Calculated properties

Task: estimate the DFT (r2SCAN) result for an In atom (neighbours O at 2.12, 2.28, 2.28, 2.33 and 2.42 Å; nearest metal Ga at 2.97 Å; 2.02 Å from the defect) with the most spin in its sphere at an O vacancy (charge +1; the missing O was bonded to 4 In; nearest metals In at 2.0 Å, In at 2.2 Å, In at 2.3 Å, In at 3.0 Å and Ga at 3.2 Å) in amorphous indium-gallium oxide (3:1 In:Ga) (remark: a learned potential made the glass; it may ionize in a larger cell; this form is never the stable one in HSE06).
Answer: s-projected atomic spin population (PAW sphere) 0.167 electrons, p contribution to the atom's net spin in its projector augmented-wave (PAW) sphere 0.063 electrons and net spin of d character in the atom's projector augmented-wave sphere -0.001 electrons